PW91 gives Al$_4$AsPSb$_2$ (Pmm2, no. 25) (ordered Pm structure with 62% unlike-atom pairs) (remark: doubtful: it includes the strain energy of another functional's geometry) a total energy with respect to the Pm configuration with 46% unlike-atom pairs of 16.77 meV atom⁻¹.

DFT-r2SCAN predicts that In$_8$P$_3$As$_5$ (Pm, no. 6) (ordered Pm structure with 33% unlike-atom pairs) has a total energy with respect to the Pm configuration with 46% unlike-atom pairs of -0.061 meV atom⁻¹.